{"formula": "NbPt", "sg": "Pnma", "case": "on the lattice of NbCo", "xc": "r²SCAN", "bulk elastic modulus [GPa]": 486}
{"formula": "BaYRe4P4", "sg": "P4/mmm", "case": "at 3 GPa", "xc": "PBEsol+SOC", "mean density of states in a window of roughly ±0.2 eV centred on EF [states/eV per atom]": 0.565}
{"formula": "V5CuFe4", "sg": "P4/mmm", "xc": "vdW-DF", "mean density of states in a window of roughly ±0.2 eV centred on EF [states/eV per atom]": 1.088, "near-EF spin polarization [%]": 5.77, "largest local magnetic moment (spin contribution) [μ_B]": 0.612}
{"formula": "Rh (elemental rhodium)", "sg": "R-3m", "xc": "r²SCAN", "mean density of states in a window of roughly ±0.2 eV centred on EF [states/eV per atom]": 1.489, "Fermi-surface average of vF [10⁵ m/s]": 4.101}
{"formula": "Sr2Mg2ZnCu3Si4", "sg": "Cm", "xc": "vdW-DF3-opt1", "mean density of states in a window of roughly ±0.4 eV centred on EF [states/eV per atom]": 0.388}
{"formula": "Li3NpS4", "sg": "C2/c", "xc": "r²SCAN", "remark": "doubtful: it includes the strain energy of another functional's geometry", "relative energy vs. Fmmm ordering [meV per atom]": -19.94}
{"formula": "Cr6SnP", "sg": "Pm-3", "xc": "HSE", "theoretical bandgap [eV]": 0.0}
{"formula": "AuBSe2", "sg": "I-42d", "xc": "GGA-PBEsol", "average volume per atom [Å³/atom]": 19}
{"formula": "PuCd3", "sg": "Pm-3m", "xc": "PBEsol+SOC", "remark": "not the ground state", "net magnetization [μB/atom]": 0.0}
{"formula": "Ti5Mo4Al", "sg": "P4/mmm", "xc": "MACE-MPA-0 (machine-learned potential)", "average volume per atom [Å³/atom]": 16}
{"formula": "Fe3Mn2Ni", "sg": "C2/m", "case": "at 9 GPa", "xc": "GGA-PBEsol", "lattice constant a [angstrom]": 11.67, "b lattice parameter [angstrom]": 2.419, "lattice constant c [angstrom]": 4.200, "density [g/cm³]": 9.480, "⟨dNN⟩ [angstrom]": 2.346, "average Mn-site bond length (12 nearest neighbors) [angstrom]": 2.396}
{"formula": "Sr3PbH2", "sg": "Cmcm", "xc": "HSE", "theoretical minimum direct band gap [eV]": 0.504, "direction-averaged hole mass mh (harmonic mean) [m_0]": 0.428, "VRH shear modulus G [GPa]": 19.33, "E_Hill [GPa]": 47.08, "Poisson's ratio (Hill)": 0.218, "speed of sound (longitudinal, polycrystalline) [km s⁻¹]": 3.363}
{"formula": "In3BN3P", "sg": "Cm", "xc": "vdW-DF-C09", "mean density of states in a window of roughly ±0.2 eV centred on EF [states/eV per atom]": 0.063}
{"formula": "Lu3Fe2Co6Ni", "sg": "R-3m", "xc": "MS-PBEl", "net magnetization [μB/atom]": 1.1}
{"formula": "YHfPt6", "sg": "P4/mmm", "xc": "MACE-MPA-0 (machine-learned potential)", "elastic stiffness constant C44 [GPa]": 106.6, "Poisson's ratio (Hill)": 0.316, "speed of sound (longitudinal, polycrystalline) [km s⁻¹]": 4.402, "aggregate shear-wave velocity VS [km s⁻¹]": 2.284, "elastic-constant Debye temperature TD [K]": 295.8}
{"formula": "NaGaTe2", "sg": "I4/mcm", "case": "on the lattice of InGaTe2", "xc": "HSEsol", "theoretical minimum direct band gap [eV]": 0.984}